tetragonal Ta2Ge in I4/mcm
functional: r2SCAN
volume: 17 Å³/atom